Simulation summary

Crystal, Case, Functional, Remark, Result
α-cristobalite SiO2(101) at a single-silanol coverage of 4.9 groups/nm², "etch step (*O)3Ge(OH) + HF(g) + H2O(g) → (*O)3GeF + H2O(g) + H2O(g) (HF replacing OH, with H2O as the proton's relay; Ge in place of the reacting Si atom), simulation box with 1.63 nm² in-plane area", HSE06-D3(BJ)//r2SCAN+rVV10 with a CCSD(T) cluster correction, not checked against measurements, "co-adsorption energy of both molecules before reaction (negative if bound) -1.15 eV; reaction energy (from the separated reactants to the separated products) -0.08 eV; reaction energy (from the separated reactants to the adsorbed products, before desorption) -1.09 eV; desorption energy of both gaseous products 1.00 eV"
"Si(110), with one H on each top Si atom", "etch step (*Si)(*SiH)SiF2 + HF(g) + NH3(g) → (*SiH)SiF3 + *SiH + NH3(g) (HF breaking the Si-Si back bond, with NH3 as the proton's relay; once the site has reacted with 1 HF), 1.25 nm² cell", HSE06-D3(BJ)//r2SCAN+rVV10, not checked against measurements, "co-adsorption energy of both molecules before reaction (negative if bound) -0.90 eV; reaction energy (from the separated reactants to the separated products) -1.75 eV; reaction energy (from the separated reactants to the adsorbed products, before desorption) -2.02 eV; desorption energy of the gaseous product 0.27 eV"
"F/NH-terminated β-Si3N4(0001) (6.0 F/nm², 6.0 NH/nm²)", "etch step (*N)2(*NH)SiF + HF(g) + H2O(g) → (*N)2SiF2···*NH2 + H2O(g) (HF adding across the Si-N back bond (to *NH), with H2O as the proton's relay), simulation box with 1.50 nm² in-plane area", rev-vdW-DF2//r2SCAN+rVV10, not checked against measurements, "co-adsorption energy of both molecules before reaction (negative if bound) -0.93 eV; reaction energy (from the separated reactants to the separated products) 0.23 eV; reaction energy (from the separated reactants to the adsorbed products, before desorption) -0.03 eV; desorption energy of the gaseous product 0.26 eV"